Calculated properties

| Compound | Symmetry | System | Method | Remark | Result |
|---|---|---|---|---|---|
| otherwise H-passivated Ge(001)-2×1 surface | - | reaction Si2H6(g) → Si2H5* + H* (dissociative adsorption; Si2H5 goes to the Ge atom and H to the Sn atom) at the two atoms of one dimer (bare Ge and bare Sn), lateral cell area of 2.56 nm² | r2SCAN+rVV10 | - | zero-point vibrational contribution to the activation energy out of the adsorbed precursor state -0.07 eV; ΔZPE of the transition state relative to the separated reactants -0.05 eV; zero-point energy correction to the adsorption energy before reaction 0.02 eV; change in zero-point energy from the separated reactants to the product 0.01 eV |
| Ta on W's site beside an adatom of H in free-standing monolayer 2H-WS2 | - | - | rev-vdW-DF2 | - | favored charge state with the Fermi energy at the gap centre 0.00 e |
| CH3CCHCC adsorbed on Mo(321) | - | - | r2SCAN+rVV10//rev-vdW-DF2 | the same calculation in rev-vdW-DF2 missed its lab check | ΔE_f [CH4(g)/H2(g) reference] 3.87 eV |
| amorphous phase of InGaZnO4 (270 K/ps quench) | - | In atom (bonded to 5 O; 3.21 Å from the defect) at interstitial H (charge +1; as a hydroxyl; nearest metals Zn at 2.3 Å, Zn at 2.4 Å, Ga at 2.5 Å, Ga at 2.8 Å and In at 3.2 Å) | LAK on r2SCAN geometries | such values missed their lab check, which had only other elements; a learned potential made the glass | C_Q(¹¹⁵In) 360 MHz |
| rock salt SY | Fm-3m, no. 225 | - | r2SCAN + Boltzmann transport | this method missed its lab check; the mean free path is too short for Boltzmann transport to be reliable | resistivity due to electron-phonon scattering at 295 K 23.6 micro-ohm cm; resistivity due to electron-phonon scattering at 373 K 30.2 micro-ohm cm; resistivity due to electron-phonon scattering at 673 K 54.5 micro-ohm cm |
| amorphous mixed oxide of indium, gallium and zinc in the atomic proportions 1:2:1 | - | O atom (of a hydroxyl; neighbours Zn at 1.99 Å (which has 4 O), Zn at 2.03 Å (4 O), Zn at 2.09 Å (4 O); H at 0.967 Å; 0.97 Å from the defect) at interstitial H (charge +1; as a hydroxyl; nearest metals Zn at 2.5 Å, Zn at 2.5 Å, Zn at 2.5 Å, Ga at 3.2 Å and Ga at 3.2 Å) | DFT-r2SCAN | not checked against measurements; a learned potential made the glass; without the cell's charged background, about 0.2 eV higher per unit of positive charge; with the core hole its sign may differ | O 1s binding energy shift in the initial-state approximation, relative to the O mean in the pristine film 0.92 eV; ΔE_B(O 1s, initial state) with respect to the same site in the defect-free cell 1.32 eV |
| H_i defect in amorphous In-Ga oxide, cation ratio In:Ga = 1:1 | - | 180-atom model no. 1 | DFT-HSE06 | a learned potential made the glass; the activation energy is too high, to judge by measurements | effective long-range hopping barrier with the deepest site as energy zero, charge +1 1.42 eV |
| isolated Cu atom on free-standing monolayer 1H-MoS2 stretched biaxially by 2%, with two closest-spaced S vacancies on opposite faces | - | - | HSE06+rVV10 on r2SCAN+rVV10 geometries | not checked against measurements | permeation barrier across the sheet, referenced to the landing site 2.08 eV |
| amorphous mixed oxide of indium, gallium and zinc in the atomic proportions 1:1:2 | - | Ga atom (bonded to 5 O at 1.84 to 2.29 Å), defect-free, melt-quenched sample 1 | DFT-r2SCAN | such values missed their lab check; a learned potential made the glass | quadrupole interaction constant C_Q of the ⁷¹Ga nucleus 23.0 MHz; quadrupolar asymmetry parameter η_Q 0.50 |
| first transition state for Al-O bond cleavage by HF with H3O⁺ in the Al2O3 cluster model AlF2(H2O)-OAl(OH)2(H2O) in water | - | 3 further explicit waters, etchant at 1 mol/L, its parts already together, a path on which the metal first binds the new group; at this point: Al-F forms | B3LYP-D4/C-PCM | - | length of the Al–O bond to the leaving group 1.796 Å; abs(ν_imag) 74 cm^-1; forming Al–F bond distance 2.735 Å; angle between the incoming and leaving groups at the reaction center 70 degrees |
| Be atom dissolved interstitially in amorphous Si3N4 | - | in the 0 charge state, mean over the most stable site of each cell | DFT-r2SCAN | this method missed its lab check; a learned potential made the glass; the guest binds to a flaw of the glass in some cells | nearest-neighbor distance of Be 1.61 Å |
| cubic Y2O3 | Ia-3 | Si on Y's site, charge +1, C2 symmetry, local vibrational mode: the 4th highest of 4 | DFT-r2SCAN | - | kinetic energy distribution (KED) fraction for the most strongly contributing of 4 O atoms located 1.69 Å from the defect Si 0.34; fraction of the mode's kinetic energy on an O atom 1.69 Å from the defect's Si (2nd largest fraction among 4 such atoms) 0.33; fractional contribution of the defect's silicon atom to the kinetic energy of the mode 0.11; fractional contribution to the mode's kinetic energy from the 3rd largest contributor of 4 oxygen atoms 1.69 Å from the defect's silicon 0.09; fraction of the mode's kinetic energy on one O atom 1.69 Å from the defect Si (4th largest among 4 such O atoms) 0.09 |
| Al2O3/SiO2 on Si(001) | - | mean line of the regular O atoms inside the amorphous SiO2 on the channel's lower face in a stack | r2SCAN ΔSCF on HSE06 geometries | one small model of the interface; includes this model's interface dipole | O 1s binding energy relative to the Si valence band maximum, calibrated to one experimental peak 532.32 eV |
| OH-functionalized (0001) surface of 4H-SiC (one Si–OH bond per top Si atom) | - | etch step (*C)3Si(OH) + H2O(g) + H2O(g) → (*C)2Si(OH)2 + *CH + H2O(g) (H2O breaking the Si-C back bond, with a second H2O as the proton's relay), 0.98 nm² slab model | r2SCAN+rVV10 | on the hexagonally stacked one of this polytype's two terraces | interatomic distance between the newly bonded Si and O atoms in the product 1.67 Å; interatomic distance between the newly bonded C and H atoms in the product 1.08 Å |
| c-Si | - | Mn on a lattice site, charge 0, spin 3/2, about C3v symmetry, nucleus: Mn with 4 Si at 2.42 to 2.48 Å, part of the defect and with the most spin | DFT-HSE06 | not checked against measurements; may be spin-contaminated; rough, as it's sensitive to the k-mesh | nuclear quadrupole coupling constant of ⁵⁵Mn -72.4 MHz; electric field gradient asymmetry parameter 0.00 |
| the first transition state in the aqueous cleavage of the B-O bond of B(OH)2-OH by H2O2 (keeping its O-O bond) | - | 3 further explicit waters, etchant at 1 mol/L, associative path; at this point: B-O forms and H transfer | ωB97M-V/SMD//B3LYP-D4 | - | WBI(B–O_leaving) 0.83; IAO atomic charge at the B centre 0.91 e; IAO partial charge of the leaving oxygen atom -0.77 e; Wiberg bond order of the B–O bond being formed 0.48 |
| amorphous In-Ga-O with In:Ga = 1:5 | - | Ga atom (neighbours O at 1.82, 1.84, 1.85 and 1.85 Å; nearest metal Ga at 3.01 Å; 4.63 Å from the defect) at an O vacancy (charge +1; the missing O was bonded to 1 In and 2 Ga; nearest metals Ga at 1.9 Å, In at 2.2 Å, Ga at 2.4 Å, Ga at 3.4 Å and Ga at 3.7 Å) | LAK on r2SCAN geometries | not checked against measurements; a learned potential made the glass; the isotropic part lacks core polarization; this form is never the stable one in HSE06 | Fermi contact term of the ⁶⁹Ga nucleus 53.5 MHz; principal value of A(⁶⁹Ga) with the smallest magnitude 51.6 MHz; intermediate-magnitude ⁶⁹Ga A-tensor principal component 51.8 MHz; largest-magnitude ⁶⁹Ga A-tensor principal component 57.2 MHz |
| bimolecular oxidative-addition reaction between IrCl3(g) and SiH4(g) producing IrH(SiH3)Cl3(g) | - | - | PBE0-D3(BJ)//ωB97X-D3(BJ) | the same calculation in ωB97M-V missed its lab check on activation energies; spin-contaminated; a lower saddle may exist; strong spin-orbit coupling is left out | H(TS) − ΣH(isolated starting reactants) at 298 K for step 1 of 2 on the singlet path 20.3 kJ/mol |
| amorphous mixed oxide of indium, gallium and zinc in the atomic proportions 2:1:1 | - | O atom (bonded to 3 In and 1 Zn; 3.27 Å from the defect) at an O vacancy holding one H (charge +1; as H on metal; the missing O was bonded to 2 In and 1 Ga; nearest metals In at 2.1 Å, In at 2.1 Å, Ga at 2.8 Å, Zn at 3.7 Å and Ga at 3.9 Å) | DFT-r2SCAN | such values missed their lab check; a learned potential made the glass; includes a lasting rearrangement of the glass | ¹⁷O quadrupolar coupling constant C_Q 2.70 MHz; quadrupolar asymmetry parameter η_Q 0.39 |
| Nb(110) with 0.8 F per nm² on its terrace | - | etch step *Nb + *F → NbF(g) (the Nb is an adatom, and takes F from the terrace), 1.23 nm² cell | r2SCAN+rVV10 | - | Bader charge of the reacting F at the TS -0.82 e |
| gas-phase reaction Te(NMe2)2 + NH3 → Te(NH2)(NMe2) + HNMe2 | - | - | ωB97M-V//PBE0-D3(BJ) | not checked against measurements; the barrier from the reactants' complex may be much higher | ΔH^‡ at 298 K for one step, referenced to isolated reactants 79.5 kJ/mol; apparent Gibbs free energy barrier of the single step at 298 K and 1 bar, relative to infinitely separated reactants 125 kJ/mol; apparent Gibbs free energy barrier of the single step at 500 K and 1 bar, relative to infinitely separated reactants 156 kJ/mol; apparent Gibbs free energy barrier of the single step at 700 K and 1 bar, relative to infinitely separated reactants 186 kJ/mol |
| ZrO2:Ca (3.12 cat%) in the monoclinic P21/c phase with compensating V_O on 1.56% of sites | - | in-plane lattice fixed to the polar phase's (001) plane at 0% biaxial strain, most stable orientation of this phase, one Zr31CaO63 special quasirandom structure | HSE06 on r2SCAN+rVV10 geometries | not checked against measurements | calculated energy gap (counting any defect levels) 5.24 eV |
| gas-phase ion-pair formation e⁻ + Zr(OtBu)3 → Zr(OtBu)2⁺ + OtBu⁻ + e⁻ | - | - | B2GP-PLYP-D3(BJ)//ωB97X-D3(BJ) | not checked against measurements | 0 K thermochemical threshold energy 8.99 eV |
| amorphous SiO2 film surface with an areal OH density of 4.1/nm² | - | reaction O-H* + HfCl4 → O-HfCl3* + HCl at a full inhibitor layer of butanoic acid (bound by nPrCOOH + OH* → C4H7O2* + H2O; 3.4 per nm²), less one molecule per cell,, slab cell with a surface area of 1.45 nm² | rev-vdW-DF2//r2SCAN+rVV10 | not checked against measurements; an unconfirmed saddle; one patch of a glass that a learned potential made; the slab has a lower form | saddle-point energy relative to the isolated reactants -0.94 eV; activation barrier relative to the adsorbed state 0.59 eV; shift of the transition-state energy by the inhibitor, inhibited less uninhibited surface, each at its best site -0.47 eV |